crystal, symmetry, system, functional, remark, E_vac − EF [eV]
Ti2Al, No. 189, "(10-10) surface, 17.3 Å film", r²SCAN+D3(BJ)-ATM, -, 3.40
SrAu2Cu, No. 166, "(10-10) surface, 5.1 Å film", DFT (r2SCAN), -, 3.21
MgIr2In, No. 225, "(110) surface, 11.1 Å film", DFT (r2SCAN), -, 4.61
Sc5Ni4Zn, No. 123, "(110) surface, 8.9 Å film", DFT (PBEsol), -, 3.57
Ba2LaRh, No. 129, "(101) surface, 12.0 Å film", hybrid DFT (HSE06), doubtful, 2.38
NbPd7, No. 139, "(100) surface, 3.9 Å film", hybrid DFT (HSE06), -, 4.75
Pt2Cu5, No. 15, "(001) surface, 6.8 Å film", DFT (PBEsol), -, 4.84
Sc4CNO2, No. 139, "(100) surface, 6.7 Å film", HISS, -, 1.85
MoRuNi, P21/m, "(010) surface, 8.4 Å film", r²SCAN+rVV10, -, 4.92
CeCoGe3, No. 107, "(100) surface, 4.3 Å film", DFT (r2SCAN), -, 4.42
LaRuCoB2, No. 119, "(100) surface, 11.3 Å film", BEEF-vdW, -, 4.27
HfNbNiSi2, No. 12, "(010) surface, 5.7 Å film", DFT (r2SCAN), -, 4.35
Cr2Te2BrI, -, "Pb substituting for Cr (next to 2 Br and 4 Te) in a sheet, 1 in 12", DFT (PBEsol), doubtful, 5.47
Sc5GeS5, No. 12, "(010) surface, 7.8 Å film", HISS, -, 3.42
WMoCrC3, No. 156, "(11-20) surface, 5.7 Å film", hybrid DFT (HSE06), -, 4.46
Ta2RuNiSn2, I-42d, "(110) surface, 6.4 Å film", DFT (r2SCAN), -, 4.56